RbSn$_2$F$_5$ (Imm2, orthorhombic), gap: G0W0, wavelength: 240, thickness: 500
functional: r2SCAN+rVV10 with independent particles and G0W0's gap
ε$_∞$ (IPA): 2.92